DFT results

| compound | space group | theory | result |
|---|---|---|---|
| NaLiO₂ | P6₃/mmc | DFT-r2SCAN | high-frequency relative permittivity 2.53; lowest zone-centre optical mode frequency 102 cm^-1; maximum zone-center phonon frequency with LO-TO splitting 874 cm^-1 |
| Cs₂MoSe₄ | Pnma | DFT-r2SCAN | high-frequency relative permittivity 4.78 |